[scalar-relativistic MP2] an isolated pair of neutral Ne and Hg atoms, lowest electronic state found, relative to the separate atoms (remark: not checked against measurements): pair potential V(r) at r = 0.6 Å = 684.7 eV, pair potential V(r) at r = 0.7 Å = 403.9 eV, pair potential V(r) at r = 0.8 Å = 248.5 eV, pair potential V(r) at r = 0.9 Å = 157.7 eV, pair potential V(r) at r = 1 Å = 102.6 eV, pair potential V(r) at r = 1.1 Å = 67.45 eV